First-principles data

surface reaction CCHCCHO(ads) + O(ads) → CCHCCO(ads) + OH(ads) on Ru(10-11); RPBE//rev-vdW-DF2 (remark: not checked against measurements); reaction energy at infinite separation of the adsorbed species: 0.43 eV
amorphous InGaZnO4, O atom (bonded to 2 In, 1 Ga and 1 Zn; 2.94 Å from the defect) at an O vacancy holding one H (charge +1; as H on metal; the missing O was bonded to 1 In, 1 Ga and 1 Zn; nearest metals Zn at 1.9 Å, Ga at 2.0 Å, In at 2.2 Å, Ga at 2.6 Å and Ga at 2.9 Å); LAK on r2SCAN geometries (remark: such values missed their lab check; a learned potential made the glass; the sign means little, as η is near 1); ¹⁷O quadrupolar coupling constant C_Q: 1.25 MHz
non-crystalline In–Ga–Zn oxide with [In]:[Ga]:[Zn] = 10:1:1, In atom (neighbours O at 2.04, 2.17, 2.26, 2.28 and 2.29 Å; nearest metal In at 2.99 Å; 2.83 Å from the defect) at an O vacancy holding one H (charge 0; as H on metal; the missing O was bonded to 4 In; nearest metals In at 1.9 Å, In at 2.3 Å, Zn at 2.6 Å, In at 2.8 Å and In at 2.9 Å); HSE06 on r2SCAN geometries (remark: not checked against measurements; a learned potential made the glass; it may ionize in a larger cell; this method's Ga and In couplings were 30 to 70% too small in two measured radicals; the isotropic part lacks core polarization; this form is never the stable one in HSE06); A_iso(¹¹⁵In): 1470 MHz; A_min(¹¹⁵In) (hyperfine principal value of smallest magnitude): 1420 MHz; intermediate-magnitude principal value of the ¹¹⁵In hyperfine tensor: 1423 MHz; largest-magnitude principal value of the ¹¹⁵In hyperfine tensor: 1565 MHz
free pair of neutral aluminum and selenium atoms, lowest electronic state found, classical scattering, repulsive part of the potential, vs. center-of-mass energy; scalar-relativistic CCSD(T) (remark: not checked against measurements; the basis may hold a barely bound electron too tightly); momentum-transport cross section for collisions at 1000 eV: 0.952 Å²; momentum-transport cross section for collisions at 3000 eV: 0.436 Å²